Formula & Symmetry & Method & Frequency of the lowest Γ-point optical mode (negative values denote imaginary frequencies) [1/cm] \\
\hline
Ag2CoSn & No. 25 & MACE-MPA-0 (machine-learned potential) & 51.78 \\